Simulation summary

Crystal; Case; Method; Remark; Result
amorphous indium-gallium oxide (1:2 In:Ga); "In atom (with a share of the trapped electrons; neighbours O at 2.11, 2.17, 2.19, 2.24 and 2.27 Å; nearest metal In at 2.75 Å; 6.0 Å from the defect) at an O vacancy holding one H (charge -1; as H on metal; the missing O was bonded to 4 Ga; nearest metals Ga at 1.7 Å, Ga at 2.0 Å, Ga at 2.2 Å, Ga at 2.2 Å and Ga at 3.3 Å)"; HSE06 on r2SCAN geometries; "such values missed their lab check, which had only other elements; a learned potential made the glass; it may ionize in a larger cell; metals trap two of the electrons, and in HSE06 such forms are almost never as stable as charge +1"; "¹¹⁵In NMR quadrupolar coupling parameter C_Q 190 MHz; quadrupolar asymmetry 0.29"
amorphous In-Zn oxide (In:Zn = 1:1); In atom (bonded to 5 O at 2.07 to 2.29 Å), defect-free, quenched sample 1; HSE06 on r2SCAN geometries; "such values missed their lab check, which had only other elements; a learned potential made the glass"; ¹¹⁵In NMR quadrupolar coupling parameter C_Q -241 MHz
underdense amorphous InGaZnO4 of density 5.24 g/cm³; In atom (bonded to 5 O at 2.06 to 2.20 Å), defect-free quenched configuration #4; r2SCAN with semicore states; "such values missed their lab check, which had only other elements; a learned potential made the glass; the sign means little, as η is near 1"; ¹¹⁵In NMR quadrupolar coupling parameter C_Q 169 MHz
amorphous In2O3; "In atom (bonded to 7 O; 3.45 Å from the defect) at an O vacancy holding two H (charge +2; as one H on metal and a hydroxyl; the missing O was bonded to 4 In; nearest metals In at 2.1 Å, In at 2.5 Å, In at 2.8 Å, In at 2.9 Å and In at 3.5 Å)"; HSE06 on r2SCAN geometries; "such values missed their lab check, which had only other elements; a learned potential made the glass"; ¹¹⁵In NMR quadrupolar coupling parameter C_Q 107 MHz
non-crystalline In–Ga–Zn oxide with [In]:[Ga]:[Zn] = 4:2:3; "In atom (bonded to 6 O; 3.61 Å from the defect) at interstitial H (charge +1; as a hydroxyl; nearest metals Ga at 2.3 Å, Zn at 2.4 Å, Ga at 2.8 Å, In at 3.1 Å and Zn at 3.2 Å)"; HSE06 on r2SCAN geometries; "such values missed their lab check, which had only other elements; a learned potential made the glass"; ¹¹⁵In NMR quadrupolar coupling parameter C_Q 132 MHz
non-crystalline In–Ga–Zn oxide with [In]:[Ga]:[Zn] = 2:1:2; "In atom (bonded to 6 O; 3.73 Å from the defect) at an O vacancy (charge +2; the missing O was bonded to 2 In and 2 Zn; nearest metals Zn at 1.8 Å, In at 2.3 Å, Zn at 2.9 Å, In at 2.9 Å and Zn at 3.2 Å)"; DFT (r2SCAN); "such values missed their lab check, which had only other elements; a learned potential made the glass"; "¹¹⁵In NMR quadrupolar coupling parameter C_Q 223 MHz; quadrupolar asymmetry 0.45"
non-crystalline In–Ga–Zn oxide with [In]:[Ga]:[Zn] = 2:1:1; "In atom (bonded to 5 O; 3.84 Å from the defect) at an O vacancy holding one H (charge +1; as H on metal; the missing O was bonded to 2 In and 1 Ga; nearest metals In at 2.1 Å, In at 2.4 Å, Zn at 2.6 Å, Ga at 2.7 Å and Zn at 3.1 Å)"; LAK on r2SCAN geometries; "such values missed their lab check, which had only other elements; a learned potential made the glass"; ¹¹⁵In NMR quadrupolar coupling parameter C_Q -278 MHz
non-crystalline In–Ga–Zn oxide with [In]:[Ga]:[Zn] = 4:1:1; "In atom (bonded to 5 O and 1 H; to 6 O without the defect; 1.90 Å from the defect) at an O vacancy holding two H (charge 0; as two H on metals; the missing O was bonded to 2 In, 1 Ga and 1 Zn; nearest metals Ga at 2.0 Å, In at 2.4 Å, Zn at 2.4 Å, In at 2.5 Å and In at 3.2 Å)"; DFT (r2SCAN); "such values missed their lab check, which had only other elements; a learned potential made the glass"; "¹¹⁵In NMR quadrupolar coupling parameter C_Q 173 MHz; quadrupolar asymmetry 0.87"
non-crystalline In–Ga–Zn oxide with [In]:[Ga]:[Zn] = 2:2:1; "In atom (bonded to 5 O; to 6 O without the defect; 3.60 Å from the defect) at interstitial H (charge +1; as a hydroxyl; nearest metals In at 2.4 Å, In at 2.6 Å, Ga at 2.7 Å, In at 3.1 Å and In at 3.3 Å)"; LAK on r2SCAN geometries; "such values missed their lab check, which had only other elements; a learned potential made the glass; includes a lasting rearrangement of the glass; the sign means little, as η is near 1"; ¹¹⁵In NMR quadrupolar coupling parameter C_Q 252 MHz
amorphous indium-zinc oxide (5:1 In:Zn); "In atom (bonded to 5 O; 3.26 Å from the defect) at interstitial H (charge +1; as a hydroxyl; nearest metals In at 2.4 Å, In at 2.5 Å, In at 2.6 Å, In at 2.8 Å and In at 3.3 Å)"; HSE06 on r2SCAN geometries; "such values missed their lab check, which had only other elements; a learned potential made the glass"; ¹¹⁵In NMR quadrupolar coupling parameter C_Q 84 MHz
amorphous indium-zinc oxide (2:1 In:Zn); In atom (bonded to 5 O at 2.11 to 2.19 Å), defect-free quenched configuration #2; r2SCAN with semicore states; "such values missed their lab check, which had only other elements; a learned potential made the glass; the sign means little, as η is near 1"; ¹¹⁵In NMR quadrupolar coupling parameter C_Q 57 MHz
non-crystalline In–Ga–Zn oxide with [In]:[Ga]:[Zn] = 5:1:3; In atom (bonded to 6 O at 2.06 to 2.61 Å), defect-free quenched configuration #3; HSE06 on r2SCAN geometries; "such values missed their lab check, which had only other elements; a learned potential made the glass"; ¹¹⁵In NMR quadrupolar coupling parameter C_Q -289 MHz